Sc₂SiO₅ (scandium oxyorthosilicate) (space group Cmc2₁, orthorhombic) was studied in HSE06, where its bulk modulus equals 136 GPa.

Cs3KH4 (space group Cmmm) was studied in LDA, where its bulk modulus equals 15 GPa.

MgHgZn₂Te₂Se₂ (space group C2, monoclinic) was studied in SevenNet-0 (machine-learned potential), where its bulk modulus equals 43 GPa.

Al₂In₂SnO₈ (space group C2/m, monoclinic) was studied in PBEsol, where its bulk modulus equals 145 GPa.

BaAs₂B₂O₇ (space group R32, rhombohedral) was studied in r2SCAN, where its bulk modulus equals 95 GPa.

Within PET-OMat-S (machine-learned potential), SrZn₄Si₃ (space group P4/mmm, tetragonal) is found to have a bulk modulus of 65 GPa.

Na₅HBr₃F (space group Cm, monoclinic) was studied in PBEsol, where its bulk modulus equals 22 GPa.

Within MACE-MPA-0 (machine-learned potential), PdNiSi₂ (space group Pmn2₁, orthorhombic) is found to have a bulk modulus of 159 GPa.

La2PdAl6 (space group P-3m1) was studied in PET-MAD-S 1.6 (machine-learned potential), where its bulk modulus equals 64 GPa.

Within MACE-MPA-0 (machine-learned potential), BaIr₂Cu (space group R3m, rhombohedral) is found to have a bulk modulus of 85 GPa.

Within AM05, Y₃InN (space group Pm-3m, cubic) is found to have a bulk modulus of 91 GPa.

Within LDA, CaWF6 (space group Fm-3m) is found to have a bulk modulus of 79 GPa.

In4Sb3P (space group Cm) was studied in BEEF-vdW, where its bulk modulus equals 37 GPa.

Within PBEsol, Ga5PAs4 (space group I-4m2) is found to have a bulk modulus of 72 GPa.

Within PET-MAD-S 1.6 (machine-learned potential), Cd5SSe4 (space group I-4m2) is found to have a bulk modulus of 50 GPa.

Within MACE-MPA-0 (machine-learned potential), TaMo₂W₃ (space group P4/mmm, tetragonal) is found to have a bulk modulus of 342 GPa.

HfNbGaC (space group P-3m1, trigonal) was studied in PBEsol, where its bulk modulus equals 169 GPa.

Within PBEsol, Nb3MoRu2 (space group Cmmm) is found to have a bulk modulus of 250 GPa.

YNiCdSi₂ (space group I-4m2, tetragonal) was studied in HSE06, where its bulk modulus equals 112 GPa.

Ti₃Ru₂CoAl₃ (space group P-62m, hexagonal) was studied in MACE-MPA-0 (machine-learned potential), where its bulk modulus equals 145 GPa.

Within HSE06, Li₂CdCl₂Br₂ (space group Cmmm, orthorhombic) is found to have a bulk modulus of 23 GPa.

Within PBEsol, delafossite silver indium oxide is found to have a bulk modulus of 124 GPa.

Within HSE06, AgCu₂Ga (space group P4/mmm, tetragonal) (remark: doubtful: it relaxed to a cell whose proportions differ from the given one's by over 8%) is found to have a bulk modulus of 108 GPa.

Within GFN1-xTB (tight binding), Al₄NPAs₂ (space group P-4m2, tetragonal) is found to have a bulk modulus of 67 GPa.

Within PET-OMat-S (machine-learned potential), Zr3Ti5N4 (space group Imm2) is found to have a bulk modulus of 183 GPa.

Sr₈RuRh₃ (space group Pm-3m, cubic) was studied in r2SCAN, where its bulk modulus equals 34 GPa.

Within PBEsol, Ti₂TaAl₉ (space group Fmmm, orthorhombic) is found to have a bulk modulus of 121 GPa.

IrRh₄Al₅ (space group P4/m, tetragonal) was studied in PBEsol, where its bulk modulus equals 219 GPa.

Within PBEsol, Lu₃FeSb (space group Pm-3m, cubic) is found to have a bulk modulus of 64 GPa.

Ta4Nb4NiPd3 (space group I4mm) was studied in MACE-MPA-0 (machine-learned potential), where its bulk modulus equals 195 GPa.

Al2Se5 (space group I4/m) was studied in AM05, where its bulk modulus equals 20 GPa.

Within rVV10, TiSn₃S₆Te₂ (space group P3m1, trigonal) is found to have a bulk modulus of 35 GPa.